Simulation summary

- LiAg, slab cut parallel to the (110) plane, ~11 Å thick: DFT-r2SCAN electron work function 3.46 eV
- Mg2Sn2As3 [R3m], (11-20) surface, 4.0 Å film: DFT-PBEsol electron work function 4.70 eV
- carbon, F(C) center in a sheet, substituted fraction x = 1/32: DFT-PBEsol electron work function 4.87 eV
- LaAu2, (110) film, about 8 Å thick, with In for the outermost Au: DFT-r2SCAN electron work function 3.45 eV
- LaMnAs [P4/nmm], (1 0 0)-oriented surface, film 10.0 angstroms in thickness: DFT-PBEsol electron work function 2.66 eV
- Ti5Te4 [I4/m], (001) surface, 5.6 Å film: optB88-vdW electron work function 4.07 eV
- TiTaWMo [Cmm2], (010) surface, 4.5 Å film: DFT-PBE electron work function 4.30 eV
- FeTeS [Pmn2_1], (1 0 0)-oriented surface, film 9.0 angstroms in thickness: DFT-PBEsol (remark: doubtful) electron work function 4.93 eV
- BeNi, (110) film, about 11 Å thick, with Zn for the outermost Be: PBE+SOC electron work function 3.87 eV
- ZrTi2N3 [Immm], (0 1 0)-oriented surface, film 8.8 angstroms in thickness: DFT-PBEsol electron work function 2.72 eV
- TiPtSe3Te, sheet: DFT-PBEsol electron work function 4.47 eV
- ScAu3 [P6_3/mmc], (0001)-oriented surface, film 7.2 angstroms in thickness: DFT (LDA) electron work function 4.67 eV